AgMg2InSe4 (Cm), (010) surface, ending in AgMg2InSe4 over AgMg2InSe4 | r2SCAN+rVV10 | scalar surface stress ½ Tr f (positive if tensile): 0.4 N/m
TbAl2Si2 (P-3m1), (0001) surface, ending in Al over Si | r²SCAN | scalar surface stress ½ Tr f (positive if tensile): 1.5 N/m
TiNiGa (P-62m), (10-10) surface, ending in half a plane of TiNiGa over Ga | r²SCAN | scalar surface stress ½ Tr f (positive if tensile): 1.5 N/m
YAlCO (P6₃mc), (101̄0) facet, a half-occupied layer of Al₂O₂ termination above YC | r²SCAN | scalar surface stress ½ Tr f (positive if tensile): 2.2 N/m
CsBrF (I4/mmm), (001) facet, F termination above Cs | r2SCAN+rVV10 | scalar surface stress ½ Tr f (positive if tensile): 0.4 N/m
HfPdSb (Pnma), (100) facet, Hf termination above Pd | r²SCAN | scalar surface stress ½ Tr f (positive if tensile): -1.9 N/m
CrB-type SrGe (Cmcm), (010) surface, ending in Sr over Ge | r²SCAN | scalar surface stress ½ Tr f (positive if tensile): 0.7 N/m
LaRh₃ (R3̄m), (0001) facet, a half-occupied layer of Rh termination above La | r²SCAN | scalar surface stress ½ Tr f (positive if tensile): 3.0 N/m
SrSn₃Se₄ (Cmmm), (110) facet, a half-occupied layer of Sn termination above 2 Se | r2SCAN+rVV10 | scalar surface stress ½ Tr f (positive if tensile): 0.1 N/m
Ba₂Sc₂Bi₂S (I4/mmm), (101) facet, a half-occupied layer of ScS termination above Ba | r2SCAN+rVV10 | scalar surface stress ½ Tr f (positive if tensile): 0.7 N/m
MnCo₅Al₆ (Cmmm), (100) facet, MnCo₅Al₆ termination above MnCo₅Al₆ | r²SCAN | scalar surface stress ½ Tr f (positive if tensile): 2.6 N/m
Ti4VRh3 (I4/mmm), (101) surface, ending in half a plane of V over Ti | r²SCAN | scalar surface stress ½ Tr f (positive if tensile): 1.6 N/m
C8H11NO7 (P-1), (10-1) surface, ending in H over H2O | r2SCAN+rVV10 | scalar surface stress ½ Tr f (positive if tensile): 0.2 N/m
Li3LaAs2 (P-3m1), (01-12) surface, ending in As over Li | r²SCAN | scalar surface stress ½ Tr f (positive if tensile): 0.2 N/m
Rb2Pb(SeO4)2 (R-3m), (10-11) surface, ending in half a plane of Pb over Rb | r²SCAN | scalar surface stress ½ Tr f (positive if tensile): 0.0 N/m
Ca₅AuZn₂ (I4/mcm), (101) facet, a half-occupied layer of Ca termination above Ca and Zn | r²SCAN | scalar surface stress ½ Tr f (positive if tensile): 0.7 N/m